According to r2SCAN+rVV10, a polar o-phase (Pca21) HfO$_2$ (001) film with 6 layers of metal ions and vacuum on both sides (polar axis [001], (1×2) slab, 2 OH⁻/H⁺ adsorbed on the positive/negative faces and 1 Hf-site Ce per 52 Å² cell, dopants in the first cation layer of the negatively polarized face) (remark: not checked against measurements) has an average change in bond vectors upon doping, cation layer 1 counted from the polarization-positive face of 0.00 Å, an average change in bond vectors upon doping, cation layer 2 counted from the polarization-positive face of 0.01 Å, an average change in bond vectors upon doping, cation layer 3 counted from the polarization-positive face of 0.02 Å, an average change in bond vectors upon doping, cation layer 4 counted from the polarization-positive face of 0.04 Å, an average change in bond vectors upon doping, cation layer 5 counted from the polarization-positive face of 0.20 Å and an average change in bond vectors upon doping, cation layer 6 counted from the polarization-positive face of 0.34 Å.